Q: What does HSE06 on r²SCAN geometries give for an extra Bi atom in fluorosilicate glass (SiOF) with 7% F (charge +1, Fermi level at mid-gap, mean over cells' lowest sites) (remark: not checked against measurements; the glass is a bond-switching model)?
A: The solution energy relative to a free Bi atom is 0.28 eV.

Task: estimate the one-shot HSE06 on r²SCAN+rVV10 orbitals and geometries result for a β-Ga2O3(-201) slab in vacuum (6 cation layers, bulk space group C2/m) (indexed on a 12.2 × 3.0 × 5.8 Å cell, 2×1 cell, with 2 HCl taken up on each face per 45 Å² cell) (remark: not checked against measurements).
Answer: surface energy σ (mean of both faces, relative to the crystal and free HCl at 0 K) -0.3 J m-2, energy relative to the bulk β (C2/m) phase and free HCl at 0 K -74.3 meV per cation and [E(slab + n HCl) − E(bare slab) − n E(HCl)]/n -1.770 eV

Q: What does DD-r²SCAN give for magnesium incorporated on the hafnium sublattice in ordered Hf0.5Zr0.5O2 (space group Pc) (an ordered alloy, in its lowest form at each charge) (remark: not checked against measurements)?
A: The charge-state -1 relaxation volume, Fermi level pinned to the valence band edge is 1.3 Å3 and the defect relaxation volume in charge state -1 at E_F = E_CBM is -0.9 Å3.

Q: What does transition-state theory on ωB97M-V//r²SCAN+rVV10 give for the reaction BuPO3H2 → O2P(OH)Bu* + H* (by O-H scission, opening one of the surface's Si-O bonds; BuPO3H2 = butylphosphonic acid) on a-SiO2 slab with 4.1 surface OH per nm² (1.45 nm² cell, gas at 10 Pa) (remark: r2SCAN+rVV10 missed its lab check on sticking probabilities; an unconfirmed saddle; one patch of a glass that a learned potential made; the slab has a lower form; with estimated vibrations)?
A: The log10(k/s⁻¹) from the adsorbed state at 250 °C is 8.6.

Q: What does optB86b-vdW give for ZrS2 on GaSe (antiparallel heterobilayer, AbbA CbA stacking) (sites lettered from the bottom, anions in capitals, strained to a common lattice) (remark: not checked against measurements; sensitive to the choice of valence shells)?
A: The E − E(AbbA BaC) is -15.81 meV per unit cell and the interlayer distance between facing atomic planes is 3.037 Å.

Task: estimate the ωB97M-V//PBE0-D3(BJ) result for the gas-phase reaction MgCp2(C2H4) → MgCp2 + C2H4 (remark: not checked against measurements; a ligand is only loosely held).
Answer: BDE at 298 K 4.7 kJ/mol, free energy change ΔG for the reaction at 298 K, 1 bar -26 kJ/mol, free energy change ΔG for the reaction at 500 K, 1 bar -52 kJ/mol and free energy change ΔG for the reaction at 700 K, 1 bar -78 kJ/mol

Q: What does rev-vdW-DF2 give for pseudomorphic Mg on TiN(111) with 1 ML O in place of the next N layer (remark: the same calculation in r2SCAN+rVV10 missed its lab check on wetting; an idealized termination)?
A: The differential formation energy per atom of monolayer 1, unstrained bulk metal reference (wetting if negative) is -0.31 eV, the layer-resolved formation energy per atom, ML 2, relative to unstrained bulk metal is -0.04 eV, the layer-resolved formation energy per atom, ML 3, relative to unstrained bulk metal is 0.05 eV, the excess surface energy of the monolayer-covered substrate over the bare substrate, bulk-metal reference is -0.64 J m-2 and the cohesive energy per atom of the first monolayer on the substrate, including film–substrate bonding, vs. free atoms (positive = bound) is 1.68 eV.

Q: What does ωB97M-V//ωB97X-D3(BJ) give for gaseous Ir(OAc) (name: (acetato)iridium) (remark: a ground state's spin is unsure)?
A: The 2S+1 (ground state) is 3.

Task: estimate the HSE06 ΔSCF on r²SCAN+rVV10 geometries result for a Sn atom (in F3Sn; bonded to 3 F, and to 2 O of the surface) of reacted SnF4 (split into F3HOSn (with OH from the slab, on O) and F (on Al)) on hydroxylated α-Al2O3(0001), with 15.3 bridging OH per nm² (coverage 0.73 per nm²) (remark: not checked against measurements; other products may be lower; less sure, as electrons probably drifted into a level that the hole pulls down).
Answer: XPS chemical shift of Sn 3d5/2 vs. Sn bonded to 4 F in SnF4(g) -3.97 eV

Task: estimate the PBEsol ΔSCF on r²SCAN+rVV10 geometries result for a C atom (bonded to 3 H and O) of intact adsorbed SiMe3(OMe) on bare NiSi(010), in the setting Pnma, whose b is the shortest axis (coverage 0.89 per nm²) (remark: not checked against measurements; the thin slab distorts; the surface is metastable, as it has a lower form).
Answer: core-level C 1s binding-energy shift (relative to C bonded to 3 H and O in gaseous SiMe3(OMe), after adding the adsorbate-free surface's work function) -0.62 eV

Q: What does r²SCAN+rVV10//rev-vdW-DF2 give for CH3OH on acac-precovered Rh(111) (1.9 acac/nm²) (1.57 nm² cell, acac: acetylacetonate) (remark: the same calculation in rev-vdW-DF2 missed its lab check on clean surfaces; the slab's lower magnetic state isn't used; the clean surface's cell may differ in width)?
A: The adsorption energy relative to that on the clean surface (positive = destabilized) is -0.32 eV.

Q: What does one-shot HSE06 on r²SCAN+rVV10 orbitals and geometries give for a free-standing (101) film of 6 cation layers cut from polar orthorhombic (Pmn21) HfO2 (indexed on a 3.4 × 5.1 × 3.8 Å cell, with 1 × (OH⁻ added on the positive face and H⁺ added on the negative face) per 26 Å² cell, faces named by its polarization as cut) (remark: not checked against measurements; the film left that phase as it relaxed, and what it became depends on the search; sensitive to the arrangement of H; the k-mesh can miss a band edge)?
A: The surface ionization energy at the positive end of the polarization is 7.57 eV, the IE of the P⁻ face is 7.14 eV, the electron affinity (positive polarization face) is 2.64 eV, the depth of the conduction band minimum below the vacuum level of the negative polar face is 2.21 eV and the computed E_gap (counting any surface states) is 4.9 eV.